Within r²SCAN, an O atom (neighbours Ga at 1.85 Å (which has 3 O), In at 2.18 Å (5 O), In at 2.20 Å (6 O); 3.18 Å from the defect) at an O vacancy (charge +1; the missing O was bonded to 1 Ga and 3 Zn; nearest metals Ga at 1.8 Å, Zn at 2.1 Å, Zn at 2.9 Å, Zn at 3.1 Å and Ga at 3.3 Å) in amorphous InGaZnO4 (cooled at 3 K/ps) (remark: not checked against measurements; a learned potential made the glass; it may ionize in a larger cell; this form is never the stable one in HSE06) is found to have an isotropic ¹⁷O hyperfine coupling of -40.2 MHz, a principal ¹⁷O hyperfine value (smallest in size) of -29.5 MHz, a principal ¹⁷O hyperfine value (middle in size) of -29.6 MHz and a principal ¹⁷O hyperfine value (largest in size) of -61.3 MHz.